r2SCAN meta-GGA predicts that Zr2CS MAX phase has a formation energy of -1.6 eV/atom.
PBEsol, quasi-harmonic to first order gives LiF (Fm-3m) a mean linear thermal expansion at 300 K by PBEsol of 37.8 10⁻⁶/K and a mean Grüneisen parameter at 300 K by PBEsol of 1.80. Measurements on LiF (Fm-3m) find a linear thermal expansion coefficient of 34.4 10⁻⁶/K (cubic) and a Grüneisen parameter of 1.58 (283 K).